| compound | theory | remark | result |
|---|---|---|---|
| single Ni atom on freestanding pristine monolayer WSe₂ in the 1H phase | RPBE on r2SCAN+rVV10 geometries | not checked against measurements | through-plane migration barrier across the sheet from the landing site 1.76 eV |
| Cs single atom on free-standing graphene with a V_C defect whose 3 nearest-neighbour atoms are substituted by N | HSE06+rVV10 on r2SCAN+rVV10 geometries | not checked against measurements; assumes that the spin changes freely | through-plane migration barrier across the sheet from the landing site 11.91 eV |
| one Mo atom on defect-free freestanding single-layer 1T-HfS₂ | HSE06+rVV10 on r2SCAN+rVV10 geometries | not checked against measurements | through-plane migration barrier across the sheet from the landing site 2.91 eV |
| one Y atom on free-standing single-layer h-BN with a tetravacancy (one N and its three neighbours) where O replaces each of the 6 rim atoms | r2SCAN+rVV10 | not checked against measurements; leaving the opening costs more | through-plane migration barrier across the sheet from the landing site 0.21 eV |
| In single atom on defective free-standing 1H-WSe₂ monolayer with one missing W atom | HSE06+rVV10 on r2SCAN+rVV10 geometries | not checked against measurements; a trap on the path costs more to leave; from below, a trap on the path costs more to leave; leaving the opening costs more | penetration barrier from above, relative to the landing site 0.08 eV; crossing barrier from the lower face to the upper face, with the landed adatom as initial state 0.08 eV |
| single Re atom on freestanding monolayer h-BN with a divacancy | HSE06+rVV10 on r2SCAN+rVV10 geometries | not checked against measurements; assumes that the spin changes freely; leaving the opening costs more | through-plane migration barrier across the sheet from the landing site 0.75 eV |
| Pd adatom on freestanding pristine h-BN monolayer, biaxially stretched by 2% | r2SCAN+rVV10 | not checked against measurements | through-plane migration barrier across the sheet from the landing site 6.86 eV |
| one Pt atom on a free-standing graphene membrane with a H-terminated nanopore made by removing one six-membered ring, with 6 rim atoms bearing one H each | r2SCAN+rVV10 | not checked against measurements | through-plane migration barrier across the sheet from the landing site 0.99 eV |
| one Mg atom on defect-free freestanding single-layer 1T-SnS₂ | rev-vdW-DF2 on r2SCAN+rVV10 geometries | not checked against measurements; may not be converged | through-plane migration barrier across the sheet from the landing site 2.88 eV |
| Ir adatom on free-standing bicrystalline graphene with a pentagon-heptagon tilt boundary, θ = 21.8° | rev-vdW-DF2 on r2SCAN+rVV10 geometries | not checked against measurements | through-plane migration barrier across the sheet from the landing site 3.58 eV |
| Ti adatom on a free-standing 1T-PtS₂ monolayer with a nearest-neighbour S divacancy across the layer, one vacancy in the top and one in the bottom face | RPBE on r2SCAN+rVV10 geometries | not checked against measurements; may not be converged; the empty opening is metastable; a trap on the path costs more to leave | through-plane migration barrier across the sheet from the landing site 0.26 eV |
| one magnesium atom on an unsupported 1H-WSe₂ monolayer with a pair of selenium vacancies stacked directly above one another in the two faces | RPBE on r2SCAN+rVV10 geometries | not checked against measurements | through-plane migration barrier across the sheet from the landing site 2.83 eV |